Simulation summary

At the DFT-HSE06 level, In$_2$Ga$_2$P$_3$As (No. 156) shows a calculated lowest direct bandgap of 1.204 eV.
According to DFT-HSE06, BaGa$_2$SiIn (No. 42) (remark: doubtful: it includes the strain energy of another functional's geometry) has a ΔH$_{mix}$ relative to BaGa$_3$In (I4mm) and BaSi$_3$In (I4mm) of -18.16 meV/atom.
At the DFT-PBEsol level, In4Te3 (R-3m) (on the lattice of Bi4Te3) shows a lowest zone-center optical phonon frequency (negative if imaginary) of 24.00 cm-1.
According to DFT-HSE06, K$_6$Au$_4$BrCl (No. 139) has a volume of 32 A^3/atom.
At the DFT-r2SCAN level, SrPd2GeP (I4mm) shows a 300 K lattice-scattering resistivity in the basal plane of 39.52 μΩ-cm, a ρ$_c$ (phonon-limited, 300 K) of 17.29 μΩ-cm, a λ$_e$-ph of 0.505 and an electronic mean free path ℓ at 300 K of 5.540 nm.
According to SG4, Mg$_3$La$_3$Sc$_3$CdIn$_2$ (No. 44) has a heat of formation of -0.3 eV atom⁻¹.
At the DFT-r2SCAN level, RhCu (No. 129) shows a calculated density of 10.88 g/cm^3, an average nearest-neighbour interatomic distance of 2.555 angstrom, a lattice parameter a of 2.687 angstrom, a lattice constant c of 7.039 angstrom and a mean bond length between the Rh site and its 13 nearest neighbours of 2.706 angstrom.
According to DFT-r2SCAN, Fe2Co (P-3m1) has a D(E) averaged from about 0.2 eV below to about 0.2 eV above E$_F$ of 0.340 states/eV per atom, a spin polarization near E$_F$ of -24.87 % and a maximum local spin moment of 2.950 μ_B.
At the DFT-r2SCAN level, Cu$_2$ZnSiS$_2$Se$_2$ (No. 42) (at 4 GPa) shows a volume of 19 A^3/atom.
At the revTPSS level, SbInS$_3$ (No. 161) shows a volume of 25 A^3/atom.
At the DFT-PBEsol level, Hf3Fe2Ni (P4/mmm) shows a B$_0$ of 179 GPa.
At the DFT (LDA) level, Zr3Ir2In3 (P-62m) shows a volume of 19 A^3/atom.